Calculated properties

rev-vdW-DF2 run on atomic S on the Rh(110) surface, 1.6 S atoms/nm², most stable site finished: largest displacement of a host atom = 0.12 Å, strain energy of the host lattice = 0.12 eV
rev-vdW-DF2 run on atomic H on the Si-terminated hexagonal MoSi2(10-11) surface, H coverage 1.4 atoms/nm², lowest-energy site finished: largest displacement of a host atom = 0.32 Å, strain energy of the host lattice = 0.21 eV
rev-vdW-DF2 run on transition state of oxygen in-diffusion at the Co–Si-terminated CoSi(100) surface, Γ_O = 5.1 nm⁻² (4 atoms per cell), only the most weakly bound adatom displaced, between the most stable site 0–2.15 Å deep and the most stable site 2.15–4.3 Å deep (remark: magnetic, but relaxed without spin) finished: largest displacement of a host atom (in the cell, from all its O atoms together) = 0.71 Å, strain energy of the host lattice (in the cell, from all its O atoms together) = 2.95 eV
rev-vdW-DF2 run on Al-terminated Al3Ti(110) with H at the transition state for inward diffusion, Γ_H = 10.0 nm⁻² (7 atoms per cell), only the most weakly bound adatom displaced, between the most stable site 0–2.15 Å deep and the most stable site 2.15–5 Å deep finished: largest displacement of a host atom (in the cell, from all its H atoms together) = 0.33 Å, strain energy of the host lattice (in the cell, from all its H atoms together) = 0.74 eV